Al$_{3}$Hf$_{4}$ (P6/mmm) by HSE -> average volume per atom 19 A^3/atom
NBrCl (P$\bar{1}$), (100)-plane biaxial strain: +2.4%, cell clamped out of plane by ωB97X -> theoretical smallest valence-to-conduction band gap at the same k-point 8.156 eV
Ge$_{2}$Sn$_{2}$S$_{3}$Se (Cm) by GGA-PBEsol -> average Ge-site bond length (6 nearest neighbors) 2.742 Å
Ti$_{2}$ZrHfSi$_{4}$ (Pm) by r²SCAN -> E$_{f}$ -0.8 eV per atom
Pd$_{2}$PtSc (P4/mmm) by GGA-PBEsol -> softest optical mode frequency at q = 0 (negative if unstable) 130.2 cm^-1
InGaF6 (R-3) by PET-OMAD-S (machine-learned potential) -> Hill-averaged shear modulus G$_{H}$ 28.38 GPa, modulus of elasticity (Hill average) 61.37 GPa, maximum zone-centre vibrational frequency of the computational cell 608.7 cm^-1, ΔH$_{mix}$ relative to GaF$_{3}$ (R$\bar{3}$c) and InF$_{3}$ (R$\bar{3}$c) -4.957 meV/atom, ν (Hill average) 0.081, v$_{L}$ (polycrystal) 3.667 km s⁻¹
PbGaIO$_{6}$ (P312), (0001)-plane biaxial strain: +1% by r²SCAN -> lattice parameter a 5.205 Å, cell length c 5.381 Å, density ρ 6.573 g/cm³, mean NN distance 1.981 Å, minimum first-shell distance around Ga 1.997 Å, largest Ga–ligand distance in the first coordination shell 1.997 Å
PtCaCN (P4/nmm) by GGA-PBEsol (remark: without LO-TO splitting) -> ω$_{max}$(Γ) 1439 cm^-1
MnHf$_{2}$ (I4/mmm) by r²SCAN+rVV10 -> E$_{f}$ 0.0 eV per atom
InNi$_{2}$Mg (P4/mmm) by HSE03 -> electronic density of states near the Fermi level (within about 0.2 eV) 0.421 states/eV per atom, Fermi-surface average of v$_{F}$ 6.229 10⁵ m/s
AlIn$_{5}$N$_{3}$P$_{3}$ (P3m1), [0001]–[1$\bar{1}$00] shear strain: +3.6% by r²SCAN+SOC -> electronic density of states near the Fermi level (within about 0.4 eV) 0.053 states/eV per atom, E$_{strain}$ 2.559 meV/atom, shear component of the stress tensor 1.171 GPa
K2CdSnS4 (I-42m), +1.5% biaxial strain in the (110) plane, other dimensions held by HSE -> theoretical smallest valence-to-conduction band gap at the same k-point 3.111 eV
SnTl$_{2}$ZnAs$_{4}$ (I$\bar{4}$2m) by GGA-PBEsol (remark: without LO-TO splitting) -> ω$_{max}$(Γ) 218 cm^-1
InNiZnSc (F$\bar{4}$3m) by GGA-PBEsol -> elastic-constant Debye temperature T$_{D}$ 317.7 K
Pt$_{5}$S$_{3}$Se$_{5}$Te$_{2}$ (P3m1), (0001)-plane biaxial strain: -2% by rVV10 -> electronic density of states near the Fermi level (within about 0.4 eV) 0.307 states/eV per atom, E$_{strain}$ 8.224 meV/atom, half-trace of the in-plane stress tensor (compression negative) -3.054 GPa
ZrW2Mo2C5 (P3m1), on the lattice of TaW2Mo2C5 by HSE -> electronic density of states near the Fermi level (within about 0.2 eV) 0.279 states/eV per atom
half-Heusler TiPtGe (F-43m), +2% uniaxial strain along [001], other dimensions held by SOGGA11 (remark: without LO-TO splitting) -> ω$_{max}$(Γ) 241 cm^-1
Sc6TeS12 (R-3) by SevenNet-0 (machine-learned potential) -> compression modulus 71 GPa
AlInSc$_{2}$N$_{4}$ (Pm) by PET-OMAD-S (machine-learned potential) (remark: without LO-TO splitting) -> ω$_{max}$(Γ) 661 cm^-1
Ni$_{2}$IrLa$_{2}$ (Immm) by vdW-DF-C09 -> average volume per atom 19 A^3/atom
In$_{2}$ZnSiO$_{6}$ (R3) by MACE-MPA-0 (machine-learned potential) -> average volume per atom 11 A^3/atom
Sc$_{2}$S (P$\bar{3}$m1), ε = +3.6% along [1$\bar{1}$00], all other strain components zero by WC (remark: without LO-TO splitting) -> ω$_{max}$(Γ) 339 cm^-1
ScNaTe2 (P-3m1) by GGA-PBEsol (remark: doubtful) -> static dielectric constant ε$_{0}$ 20
Tl$_{2}$SiCl$_{6}$ (Fm$\bar{3}$m) by PET-OMat-S (machine-learned potential) -> v$_{L}$ (polycrystal) 2.213 km s⁻¹, polycrystalline shear wave velocity 1.153 km s⁻¹, elastic-constant Debye temperature T$_{D}$ 127.5 K